Calculated properties

- MnSc2Se4 (C2/m), at 600 K: DFT (r2SCAN) cubic anharmonicity of the forces at classical thermal amplitudes as a percentage of the harmonic term 27, percentage of the inverse lifetime of heat-carrying phonons due to four-phonon collisions 14, wave-like tunneling share of κL in percent 16
- KSe₂Sm (R3̄m, #166), evaluated at temperature T = 300 K: r2SCAN+rVV10 cubic anharmonicity of the forces at classical thermal amplitudes as a percentage of the harmonic term 21, percentage of the inverse lifetime of heat-carrying phonons due to four-phonon collisions 11, wave-like tunneling share of κL in percent 2
- Cr₄Se₈Sn (F4̄3m, #216), evaluated at temperature T = 600 K: DFT (r2SCAN) cubic anharmonicity of the forces at classical thermal amplitudes as a percentage of the harmonic term 25, percentage of the inverse lifetime of heat-carrying phonons due to four-phonon collisions 7, wave-like tunneling share of κL in percent 5
- Li4Be3(PO4)3Br (P-43n), at 600 K: DFT (r2SCAN) cubic anharmonicity of the forces at classical thermal amplitudes as a percentage of the harmonic term 20, percentage of the inverse lifetime of heat-carrying phonons due to four-phonon collisions 10, wave-like tunneling share of κL in percent 17
- orthorhombic Cu₂Se₄SiZn, evaluated at temperature T = 600 K: DFT (r2SCAN) cubic anharmonicity of the forces at classical thermal amplitudes as a percentage of the harmonic term 30, percentage of the inverse lifetime of heat-carrying phonons due to four-phonon collisions 22, wave-like tunneling share of κL in percent 8
- elpasolite Cs₂F₆NaY (Fm3̄m, #225), evaluated at temperature T = 300 K: DFT (r2SCAN) cubic anharmonicity of the forces at classical thermal amplitudes as a percentage of the harmonic term 25, percentage of the inverse lifetime of heat-carrying phonons due to four-phonon collisions 17, wave-like tunneling share of κL in percent 21
- BeLiSb (P6₃mc, #186), evaluated at temperature T = 600 K: DFT (r2SCAN) cubic anharmonicity of the forces at classical thermal amplitudes as a percentage of the harmonic term 28, percentage of the inverse lifetime of heat-carrying phonons due to four-phonon collisions 26, wave-like tunneling share of κL in percent 4
- As₄CsIO₆ (P6/mmm, #191), evaluated at temperature T = 600 K: r2SCAN+rVV10 cubic anharmonicity of the forces at classical thermal amplitudes as a percentage of the harmonic term 21, percentage of the inverse lifetime of heat-carrying phonons due to four-phonon collisions 19, wave-like tunneling share of κL in percent 10
- HO₂Rh (Pmn2₁, #31), evaluated at temperature T = 300 K: DFT (r2SCAN) cubic anharmonicity of the forces at classical thermal amplitudes as a percentage of the harmonic term 14, percentage of the inverse lifetime of heat-carrying phonons due to four-phonon collisions 7, wave-like tunneling share of κL in percent 0.00
- Au₂BaS₄Sn (C222₁, #20), evaluated at temperature T = 600 K: r2SCAN+rVV10 cubic anharmonicity of the forces at classical thermal amplitudes as a percentage of the harmonic term 28, percentage of the inverse lifetime of heat-carrying phonons due to four-phonon collisions 20, wave-like tunneling share of κL in percent 21
- GaHf₂Pd₂Sb (I4̄2d, #122), evaluated at temperature T = 600 K: DFT (r2SCAN) cubic anharmonicity of the forces at classical thermal amplitudes as a percentage of the harmonic term 20, percentage of the inverse lifetime of heat-carrying phonons due to four-phonon collisions 6, wave-like tunneling share of κL in percent 5
- fergusonite LuO₄Ta (C2/c, #15), evaluated at temperature T = 600 K: DFT (r2SCAN) cubic anharmonicity of the forces at classical thermal amplitudes as a percentage of the harmonic term 20, percentage of the inverse lifetime of heat-carrying phonons due to four-phonon collisions 10, wave-like tunneling share of κL in percent 19
- CdO₆Pt₃ (Cmmm, #65), evaluated at temperature T = 600 K: DFT (r2SCAN) cubic anharmonicity of the forces at classical thermal amplitudes as a percentage of the harmonic term 17, percentage of the inverse lifetime of heat-carrying phonons due to four-phonon collisions 11, wave-like tunneling share of κL in percent 1
- HfO₆Si₂ (C2/c, #15), evaluated at temperature T = 600 K: DFT (r2SCAN) cubic anharmonicity of the forces at classical thermal amplitudes as a percentage of the harmonic term 17, percentage of the inverse lifetime of heat-carrying phonons due to four-phonon collisions 20, wave-like tunneling share of κL in percent 10
- hexagonal elpasolite AlCs₂F₆Na, evaluated at temperature T = 300 K: DFT (r2SCAN) cubic anharmonicity of the forces at classical thermal amplitudes as a percentage of the harmonic term 20, percentage of the inverse lifetime of heat-carrying phonons due to four-phonon collisions 12, wave-like tunneling share of κL in percent 13
- YOF (Pbca), at 600 K: DFT (r2SCAN) cubic anharmonicity of the forces at classical thermal amplitudes as a percentage of the harmonic term 20, percentage of the inverse lifetime of heat-carrying phonons due to four-phonon collisions 13, wave-like tunneling share of κL in percent 38
- Na₂O₆SnTe (P2₁/c, #14), evaluated at temperature T = 600 K: DFT (r2SCAN) cubic anharmonicity of the forces at classical thermal amplitudes as a percentage of the harmonic term 22, percentage of the inverse lifetime of heat-carrying phonons due to four-phonon collisions 21, wave-like tunneling share of κL in percent 23
- Y3GaO6 (Cmc21), at 300 K: DFT (r2SCAN) cubic anharmonicity of the forces at classical thermal amplitudes as a percentage of the harmonic term 16, percentage of the inverse lifetime of heat-carrying phonons due to four-phonon collisions 5, wave-like tunneling share of κL in percent 8
- CCoY (P4₂/mmc, #131), evaluated at temperature T = 600 K: DFT (r2SCAN) cubic anharmonicity of the forces at classical thermal amplitudes as a percentage of the harmonic term 21, percentage of the inverse lifetime of heat-carrying phonons due to four-phonon collisions 19, wave-like tunneling share of κL in percent 2
- double perovskite Ca₂FeO₆Os (P2₁/c, #14), evaluated at temperature T = 600 K: r2SCAN+U cubic anharmonicity of the forces at classical thermal amplitudes as a percentage of the harmonic term 23, percentage of the inverse lifetime of heat-carrying phonons due to four-phonon collisions 12, wave-like tunneling share of κL in percent 26
- Mn₃O₈Pt (R3̄m, #166), evaluated at temperature T = 600 K: r2SCAN+U+rVV10 cubic anharmonicity of the forces at classical thermal amplitudes as a percentage of the harmonic term 19, percentage of the inverse lifetime of heat-carrying phonons due to four-phonon collisions 6, wave-like tunneling share of κL in percent 2
- F₁₅InZr₃ (R3̄c, #167), evaluated at temperature T = 300 K: DFT (r2SCAN) cubic anharmonicity of the forces at classical thermal amplitudes as a percentage of the harmonic term 16, percentage of the inverse lifetime of heat-carrying phonons due to four-phonon collisions 19, wave-like tunneling share of κL in percent 34
- Ca2MgBiSb (Cmc21), at 300 K: r2SCAN+rVV10 cubic anharmonicity of the forces at classical thermal amplitudes as a percentage of the harmonic term 18, percentage of the inverse lifetime of heat-carrying phonons due to four-phonon collisions 18, wave-like tunneling share of κL in percent 9
- AgF₆IrMg (P3̄1c, #163), evaluated at temperature T = 600 K: DFT (r2SCAN) cubic anharmonicity of the forces at classical thermal amplitudes as a percentage of the harmonic term 27, percentage of the inverse lifetime of heat-carrying phonons due to four-phonon collisions 26, wave-like tunneling share of κL in percent 35
- AgO₈S₂Sr (P1̄, #2), evaluated at temperature T = 300 K: DFT (r2SCAN) cubic anharmonicity of the forces at classical thermal amplitudes as a percentage of the harmonic term 14, percentage of the inverse lifetime of heat-carrying phonons due to four-phonon collisions 20, wave-like tunneling share of κL in percent 24
- orthorhombic perovskite CaO₃Ru, evaluated at temperature T = 600 K: DFT (r2SCAN) cubic anharmonicity of the forces at classical thermal amplitudes as a percentage of the harmonic term 24, percentage of the inverse lifetime of heat-carrying phonons due to four-phonon collisions 14, wave-like tunneling share of κL in percent 15
- Zn3BeO4 (Pmn21), at 300 K: DFT (r2SCAN) cubic anharmonicity of the forces at classical thermal amplitudes as a percentage of the harmonic term 19, percentage of the inverse lifetime of heat-carrying phonons due to four-phonon collisions 6, wave-like tunneling share of κL in percent 1
- Ag₂B₂MnO₆ (R3̄, #148), evaluated at temperature T = 600 K: r2SCAN+U cubic anharmonicity of the forces at classical thermal amplitudes as a percentage of the harmonic term 20, percentage of the inverse lifetime of heat-carrying phonons due to four-phonon collisions 26, wave-like tunneling share of κL in percent 29
- S₂TeZr (P2₁/m, #11), evaluated at temperature T = 300 K: r2SCAN+rVV10 cubic anharmonicity of the forces at classical thermal amplitudes as a percentage of the harmonic term 17, percentage of the inverse lifetime of heat-carrying phonons due to four-phonon collisions 4, wave-like tunneling share of κL in percent 2
- MnTe2S6 (C2/m), at 300 K: r2SCAN+rVV10 cubic anharmonicity of the forces at classical thermal amplitudes as a percentage of the harmonic term 17, percentage of the inverse lifetime of heat-carrying phonons due to four-phonon collisions 11, wave-like tunneling share of κL in percent 6
- BaHfGe2O7 (C2), at 600 K: DFT (r2SCAN) cubic anharmonicity of the forces at classical thermal amplitudes as a percentage of the harmonic term 22, percentage of the inverse lifetime of heat-carrying phonons due to four-phonon collisions 13, wave-like tunneling share of κL in percent 19
- CuS₇SiTb₃ (P6₃, #173), evaluated at temperature T = 600 K: DFT (r2SCAN) cubic anharmonicity of the forces at classical thermal amplitudes as a percentage of the harmonic term 23, percentage of the inverse lifetime of heat-carrying phonons due to four-phonon collisions 12, wave-like tunneling share of κL in percent 21